Computed values

compound	system	method	remark	result
clean (111) surface of platinum	one impact of a neutral 6.8 eV Xe atom, 45° off normal, 0 K slab, initial line of flight 1.59 and 1.69 Å from two Pt atoms of the top layer, depth z positive into the slab from the outermost host atom	r2SCAN molecular dynamics	one trajectory, not a mean	kinetic energy of the slab (at 395.2 fs) 1.25 eV
pristine monoclinic HfO₂(1̄11)	one impact of a neutral 15 eV Ar atom, projectile launched perpendicular to the surface, aimed to miss oxygen 1.2 Å deep by 0.80 Å and hafnium 1.2 Å deep by 1.59 Å, 0 K substrate, depths taken from the highest host atom, negative above it	r2SCAN molecular dynamics	the total energy wasn't well conserved; one trajectory, not a mean	kinetic energy of the slab (at 1.3 fs) 0.00 eV; kinetic energy of the slab (at 8.9 fs) 0.00 eV; kinetic energy of the slab (at 16.6 fs) 0.00 eV; kinetic energy of the slab (at 24.3 fs) 0.04 eV; kinetic energy of the slab (at 32.9 fs) 1.11 eV; kinetic energy of the slab (at 41.6 fs) 4.56 eV
clean (100) surface of tungsten	one impact of a neutral 25 eV He atom, normally incident, aimed 0.46 Å from a top-layer W atom and 1.80 Å from one 1.5 Å deep, substrate temperature 0 K, depths relative to the highest substrate atom, negative above it	r2SCAN molecular dynamics	one trajectory, not a mean	kinetic energy of the slab (at 0.4 fs) 0.00 eV; kinetic energy of the slab (at 2.2 fs) 0.00 eV; kinetic energy of the slab (at 4.1 fs) 0.00 eV; kinetic energy of the slab (at 6 fs) 0.00 eV; kinetic energy of the slab (at 8.5 fs) 0.32 eV; kinetic energy of the slab (at 11 fs) 1.35 eV
GaN(0001), with three Cl for every four top Ga atoms	one impact of a neutral 25 eV Ne atom, θ = 0° from the surface normal, impact parameter b = 1.42 Å (Cl, height 1.8 Å) and 0.16 Å (Ga, depth 0.1 Å), T_slab = 0 K, depth = 0 at the topmost host atom, negative above	r2SCAN molecular dynamics	one trajectory, not a mean	kinetic energy of the slab (at 145.8 fs) 6.41 eV; kinetic energy of the slab (at 270.8 fs) 6.30 eV
bare Si(100), with buckled dimers (p(2×2))	one impact of a neutral 50 eV Ar atom, incident at 30° from the normal, on a line that passes 0.40 Å from Si 0.7 Å below the top and 1.33 Å from Si 1.4 Å below the top, slab at 0 K, depths below the host's highest atom, negative above it	r2SCAN molecular dynamics	one trajectory, not a mean	kinetic energy of the slab (at 23.2 fs) 7.21 eV; kinetic energy of the slab (at 30 fs) 34.50 eV; kinetic energy of the slab (at 73.4 fs) 24.65 eV; kinetic energy of the slab (at 121.5 fs) 7.74 eV; kinetic energy of the slab (at 156 fs) 7.50 eV; kinetic energy of the slab (at 201.6 fs) 8.33 eV
C(0001) (graphite)	one impact of a neutral 5 eV Ar atom, 60° off normal, 0 K slab, initial line of flight 1.42 and 1.17 Å from two C atoms of the top layer, depth z positive into the slab from the outermost host atom	r2SCAN molecular dynamics	the total energy wasn't well conserved; one trajectory, not a mean	kinetic energy of the slab (at 1.3 fs) 0.00 eV; kinetic energy of the slab (at 15.6 fs) 0.01 eV; kinetic energy of the slab (at 28.6 fs) 0.03 eV; kinetic energy of the slab (at 41.6 fs) 0.10 eV; kinetic energy of the slab (at 57.2 fs) 0.23 eV; kinetic energy of the slab (at 65 fs) 0.34 eV
clean (110) surface of molybdenum	one impact of a neutral 25 eV F atom, normally incident, aimed 0.87 Å from a top-layer Mo atom and 0.84 Å from one 2.1 Å deep, substrate temperature 0 K, depths relative to the highest substrate atom, negative above it	r2SCAN molecular dynamics	one trajectory, not a mean	kinetic energy of the slab (at 21.7 fs) 7.39 eV; kinetic energy of the slab (at 27.5 fs) 10.35 eV; kinetic energy of the slab (at 33.2 fs) 11.75 eV; kinetic energy of the slab (at 38.4 fs) 9.95 eV; kinetic energy of the slab (at 48.9 fs) 7.22 eV; kinetic energy of the slab (at 54.3 fs) 6.71 eV
rearranged form of amorphous Si3N4 with F and NH	one impact of a neutral 50 eV Ar atom, incident along the normal, on a line that passes 1.77 Å from H 0.7 Å above the top and 1.30 Å from N at the top, slab at 0 K, depths below the host's highest atom, negative above it	r2SCAN molecular dynamics	the total energy wasn't well conserved; one trajectory, not a mean; a learned potential made the glass	kinetic energy of the slab (at 230.9 fs) 14.49 eV; kinetic energy of the slab (at 312 fs) 12.29 eV
amorphous SiO₂ (1.4 free OH nm⁻²)	one impact of a neutral 35 eV Ar atom, incident along the normal, aimed at a point 0.1 Å from the highest Si atom, on a line that passes 1.28 Å from O at the top and 1.96 Å from H 0.1 Å above the top, slab at 0 K, depths below the host's highest atom, negative above it	r2SCAN molecular dynamics	one trajectory, not a mean; a learned potential made the glass	kinetic energy of the slab (at 39.8 fs) 19.55 eV; kinetic energy of the slab (at 56.2 fs) 14.25 eV; kinetic energy of the slab (at 71 fs) 11.94 eV; kinetic energy of the slab (at 86 fs) 9.75 eV; kinetic energy of the slab (at 126.5 fs) 12.61 eV; kinetic energy of the slab (at 207.6 fs) 9.17 eV